First-principles data

When intermetallic LuTl₃ in Pm3̄m, no. 221 is calculated with r2SCAN meta-GGA, the optical reflectivity R at 450 nm is 66 %, the optical reflectivity R at 550 nm is 75 %, the optical reflectivity R at 633 nm is 80 % and the optical reflectivity R at 650 nm is 80 %.

When intermetallic Rb₂MgZnBi₂ in Ibam, no. 72 is calculated with r2SCAN+rVV10, the mean Bader charge on rubidium atoms is 0.71 e, the mean Bader charge on magnesium atoms is 1.50 e, the mean Bader charge on zinc atoms is 0.25 e and the mean Bader charge on bismuth atoms is -1.58 e.